DFT results

## a-SiO$_2$ with a surface OH coverage of 4.1 per nm², butanoic acid adsorbed, lateral cell area 1.45 nm², under 10 Pa of gas
transition-state theory on rev-vdW-DF2//r²SCAN+rVV10 results
remark: not checked against measurements; one patch of a glass that a learned potential made; the slab has a lower form
log10 of the fractional coverage of physisorbed or chemisorbed intact molecules in equilibrium with the gas at 250 °C, not counting reactions: -3.1

## gas-phase conversion of AlH(CH$_3$)$_2$ to Al(HCOO)(CH$_3$)$_2$ via protonolysis by HCOOH with release of H$_2$
ωB97M-V//ωB97X-D3(BJ) results
H(products) − H(reactants) at 298 K: -200.1 kJ/mol
reaction Gibbs energy Δ$_r$G at 100 °C and 1 bar: -175.9 kJ/mol
reaction Gibbs energy Δ$_r$G at 200 °C and 1 bar: -170.1 kJ/mol
reaction Gibbs energy Δ$_r$G at 300 °C and 1 bar: -164.6 kJ/mol
reaction Gibbs energy Δ$_r$G at 400 °C and 1 bar: -159.4 kJ/mol

## gas-phase dissociative ionization e⁻ + SiMeI3 → SiMeI2 + I⁺ + 2 e⁻
B2GP-PLYP-D3(BJ)//ωB97X-D3(BJ) results
remark: not checked against measurements
reaction threshold energy from thermochemistry at 0 K: 13.31 eV

## a-Al$_2$SiO$_5$, reaction Si-O + HF → Si-F + H-O of one molecule with one Si-O bond, at one 1.72 Å bond between the attacked Si (bonded to 5 O) and the leaving O (bonded to 1 Si and 2 Al, at 98° and 132° to the bond), selected for its low transition state
PBE0-D3(BJ) on r²SCAN+rVV10 geometries results
remark: a learned potential made the glass; the molecule splits at another bond first
calculated E$_g$(Γ) of the product cell: 6.35 eV

## reaction Ru(EtCp)(dmpd)* + H* → Ru(EtCp)* + Hdmpd* on Ru(10-15), Hdmpd: 2,4-dimethyl-1,3-pentadiene, dmpd: 2,4-dimethylpentadienyl
harmonic transition-state theory on RPBE//rev-vdW-DF2 results
remark: the barrier may be far too high, as the path may not begin at the reactant's lowest pose; only an estimate, as no saddle converged
log10 of the forward rate constant in s⁻¹ at 200 °C, per site at unit coverages: -8.1
log10 of the forward rate constant in s⁻¹ at 300 °C, per site at unit coverages: -4.4
log10 of the forward rate constant in s⁻¹ at 400 °C, per site at unit coverages: -1.7
log10 of the site-normalized backward rate constant in s⁻¹ at unit coverages, 300 °C: -16.9

## zircon (ZrSiO$_4$), vacancy–H defect pair (V$_\text{Zr}$–H$_\text{i}$), charge-state-specific ground-state geometry
r2SCAN meta-GGA results
remark: not checked against measurements
ΔV$_{rel}$ (q = -3, E$_F$ = E$_V$): 8.8 Å3
relaxation volume of the defect with charge -3, electron chemical potential at the CBM: -4.4 Å3
biaxial strain coefficient of the formation energy ((001) plane, tensile strain positive) in charge state -3, Fermi energy at the valence-band maximum: -72 meV/%
strain derivative of the defect formation energy for uniaxial stress along [100] (tensile strain positive), charge state -3, E$_F$ at the VBM, minimum over defect orientations: -41 meV/%
maximum strain derivative of the defect formation energy over orientations, uniaxial tension along [100], charge state -3, Fermi level at the VBM: -27 meV/%

## H-terminated Si(001)-(2×1), reaction H* + H* → H2(g) (recombinative desorption) at the two atoms of one dimer (Si-H and Si-H), cell cross-section 2.36 nm² parallel to the surface
HSE06-D3(BJ)//r²SCAN+rVV10 with a ωB97M-V cluster correction results
remark: not checked against measurements
reaction energy with products at infinite separation: 2.31 eV
energy of reaction to the adsorbed products (desorption not included): 2.23 eV
desorption energy of the gas-phase product: 0.08 eV

## gas-phase reaction AlBr2I → AlBr2 + I
a collision-limit estimate on r²SCAN-D4//PBE0-D3(BJ) with Lindemann falloff results
remark: not checked against measurements
decadic logarithm of the maximum rate coefficient in s⁻¹ at 300 °C in 100 Pa of N$_2$: -15.5

## hydrogenated amorphous silicon carbide (SiC:H) with 42% H (modelled as Si40C44H60), one CO2 molecule, at one cell's bottleneck, in a ring of 9 Si and 9 C atoms, centred 1.19 Å from the nearest atom of the undisturbed glass, closest contact C to H 1.90 Å
r²SCAN+rVV10 results
remark: the glass is a bond-switching model; for the intact gas, which may also react with the glass
diffusion jump length λ: 7.0 Å
maximum displacement of any glass atom between the initial and final states of the hop: 0.4 Å
E$_m$ of that single hop from its higher-energy site (coarser settings): 1.94 eV
single-hop migration barrier from the deeper site (coarser settings): 1.97 eV

## monoclinic HfO$_2$, Nb–Si defect pair (Nb$_\text{Hf}$–Si$_\text{Hf}$), charge +1, C1 symmetry, local vibrational mode: the highest of 2, mainly a stretch of O-Si
r2SCAN meta-GGA results
remark: its lab check passed, but had no case like this
²⁸Si→³⁰Si isotope shift of the harmonic frequency for the defect's Si atom: -5.6 1/cm
change in harmonic vibrational frequency on ¹⁸O labelling of one ¹⁶O lying 1.64 Å from the Si of the defect: -38.5 1/cm

## amorphous In-Ga-Zn-O (In:Ga:Zn = 1:1:4), O atom (bonded to 2 In and 2 Zn; to 1 In and 3 Zn without the defect; 3.61 Å from the defect) at an O vacancy holding one H (charge -1; as H on metal; the missing O was bonded to 1 In and 3 Zn; nearest metals Zn at 1.6 Å, Zn at 1.8 Å, In at 2.0 Å, Zn at 2.1 Å and Zn at 3.5 Å)
r2SCAN meta-GGA results
remark: not checked against measurements; a learned potential made the glass; it may ionize in a larger cell; metals trap two of the electrons, and in HSE06 such forms are almost never as stable as charge +1; without the cell's charged background, about 0.2 eV higher per unit of positive charge; with the core hole its sign may differ
O 1s binding energy shift without final-state effects, relative to the O average in the defect-free film: -0.33 eV
initial-state O 1s core-level shift (CLS) from the same atom's binding energy in the pristine structure: -0.39 eV

## reaction of the NH$_2$O⁻ anion with Si(OH)$_3$–OSiH$_3$ (model compound for SiO$_2$) that cleaves the Si–O linkage in water, 3 added explicit waters, c(etchant) = 1 mol/L, along the associative path
ωB97M-V/SMD//B3LYP-D4 results
remark: this method missed its lab check
electronic complexation energy (reactant complex minus separated reactants): -97.6 kJ/mol
electronic energy of the first saddle point (Si–O bond formation) measured from the separated reactants: -63.9 kJ/mol
electronic energy of the adduct intermediate relative to the separated reactants: -84.7 kJ/mol
E$_{el}$(TS2, Si–O cleavage) − E$_{el}$(separated reactants): -45.1 kJ/mol
electronic energy ΔE of the product complex referenced to the free reactants: -81.8 kJ/mol